DFT results

| crystal | space group | system | measured | theory | calculated band gap [eV] |
|---|---|---|---|---|---|
| Ga2Se3 | Imm2 | on the lattice of Ga2S3 | unstrained Ga2Se3 (phase not stated): band gap 2.0 eV | B3PW91 | 2.14 |